| crystal | symmetry | functional | bulk modulus [GPa] |
|---|---|---|---|
| BaPbZr2O6 | Pmm2, No. 25 | DFT-PBEsol | 144 |